[GGA-PBE] ordered Mg0.5Zn0.5Se [P6_3mc], +3.6% (0001) biaxial strain: unit cell dimension a = 4.297 Å, unit cell dimension c = 13.21 Å, density = 3.894 g/cm^3, average nearest-neighbour interatomic distance = 2.540 Å, minimum first-shell coordination distance d_min of Zn = 2.487 Å, maximum first-shell Zn–neighbour separation r_max = 2.586 Å
[GGA-PBEsol] ilmenite-type MnNiO3: unit cell dimension a = 4.839 Å, unit cell dimension c = 13.35 Å, density = 5.949 g/cm^3, average nearest-neighbour interatomic distance = 1.876 Å, minimum first-shell coordination distance d_min of Mn = 1.859 Å, maximum first-shell Mn–neighbour separation r_max = 1.936 Å [experiment: a = 4.905 Å (ilmenite, 298 K)]
[GGA-PBE] InAlAsSb [R3m]: unit cell dimension a = 4.395 Å, unit cell dimension c = 21.41 Å, density = 4.708 g/cm^3, average nearest-neighbour interatomic distance = 2.585 Å, minimum first-shell coordination distance d_min of Al = 2.479 Å, maximum first-shell Al–neighbour separation r_max = 2.692 Å
[GGA-PBEsol] LiMnSnO4 [Pmc2_1], ferromagnetic: unit cell dimension a = 3.007 Å, unit-cell parameter b = 5.413 Å, unit cell dimension c = 9.605 Å, density = 5.196 g/cm^3, average nearest-neighbour interatomic distance = 1.952 Å
[rev-vdW-DF2] Au6GaAlH12 [R-3m], at 1 GPa: unit cell dimension a = 6.659 Å, unit cell dimension c = 20.53 Å, density = 8.155 g/cm^3, average nearest-neighbour interatomic distance = 1.855 Å, minimum first-shell coordination distance d_min of Ga = 2.359 Å, maximum first-shell Ga–neighbour separation r_max = 2.601 Å
[GGA-PBEsol] ordered Zr0.75Ti0.25O2 [C222], -0.75% (100) biaxial strain: unit cell dimension a = 5.620 Å, unit-cell parameter b = 10.35 Å, unit cell dimension c = 5.535 Å, density = 4.637 g/cm^3, average nearest-neighbour interatomic distance = 2.006 Å, minimum first-shell coordination distance d_min of Ti = 1.955 Å
[GGA-PBE] YSc2AlN4 [I-4m2]: unit cell dimension a = 4.590 Å, unit cell dimension c = 8.973 Å, density = 4.599 g/cm^3, average nearest-neighbour interatomic distance = 2.191 Å, minimum first-shell coordination distance d_min of Y = 2.297 Å, maximum first-shell Y–neighbour separation r_max = 2.315 Å
[GGA-PBE] TiNbSi4 [Amm2], -4.5% (001) biaxial strain: unit cell dimension a = 3.433 Å, unit-cell parameter b = 3.392 Å, unit cell dimension c = 14.41 Å, density = 5.011 g/cm^3, average nearest-neighbour interatomic distance = 2.436 Å, minimum first-shell coordination distance d_min of Si = 2.365 Å